Simulation summary

crystal  symmetry  system  method  result
Ti₃VRe₂O  #227  -  DFT-r2SCAN  shear modulus 115 GPa; Young's modulus 296 GPa
Li2PdBr4  Cmce  -  r2SCAN+rVV10  formation energy -1.15 eV per atom
Ag₂CuPS₄  #121  -  DFT-HSE06  magnetic moment 0.00 μB per atom
TiS₃  #11  (101)-oriented surface  r2SCAN+rVV10  surface energy 0.33 J/m²